Computed values

crystal & symmetry & method & static index of refraction (electronic only) & ε$_∞$ & refractive index at 589 nm & long-wavelength birefringence & birefringence at 589 nm & direct absorption onset at α = 1 μm⁻¹ [eV] \\
\hline
Mg2TcN3 & P-1 & r2SCAN shifted to the HSE06 gap & 2.82 & 7.95 & 3.50 & 0.521 & 1.046 & 1.99 \\
CdSnAsP & Cc & r2SCAN+rVV10 shifted to the HSE06 gap & 3.38 & 11.4 & 4.11 & 0.041 & 0.176 & 0.88 \\